{"compound": "Y3Pd20Ge6", "space_group": "Fm-3m, cubic", "method": "r2SCAN, for its lowest face", "surface energy [J m-2]": 1.19, "Φ [eV]": 4.64}
{"compound": "brookite titanium dioxide", "method": "r2SCAN, for its lowest face", "surface energy [J m-2]": 0.87, "surface IP [eV]": 7.65}